Calculated properties

DFT-HSE06 gives an interfacial Si dangling bond with two Si and one O neighbours at SiO2 on Si0.75Ge0.25(001) coherently strained to Si (0.7 Å into the Si0.75Ge0.25 from interface 2, total charge -1, reaction: Si-H + H in a bond of the channel → bare Si + H2) (remark: one path at one site in one model; the bonds that change differ from those named; the products have a lower arrangement; this method missed its lab check) an energy of the final state relative to the neutral dangling bond alone, H2 in the gas and an electron at the conduction edge of Si0.75Ge0.25 of 0.81 eV.
DFT-r2SCAN gives silicon dangling bond backed by one germanium, one oxygen and one silicon atom near the interface of HfO2/SiO2 on Si0.75Ge0.25(001) strained to the silicon lattice (0.6 Å into the Si0.75Ge0.25 from interface 1, the upper (001) face of Si0.75Ge0.25 against SiO2, total charge -1, reaction: Si-H + H in a bond of the channel → bare Si + H2) (remark: one path at one site in one model; the bonds that change differ from those named; an end point may not be fully relaxed; the path dips below its end; the same calculation in HSE06 missed its lab check) an energy of the final state relative to the neutral dangling bond alone, H2 in the gas and an electron at the conduction edge of Si0.75Ge0.25 of 0.02 eV.